Simulation summary

[DFT-PBE] Sn2Si5C2Ge5 [R3m], +2% uniaxial strain along [0001]: electronic density of states near the Fermi level (within about 0.4 eV) = 0.133 states/eV per atom, energy difference ΔE with respect to the unstrained lattice = 4.171 meV atom⁻¹, stress along the uniaxial loading direction (positive for tension) = 3.206 GPa
[DFT-r2SCAN] Ti2V2CN [C2/m]: average volume per atom = 12 Å³ per atom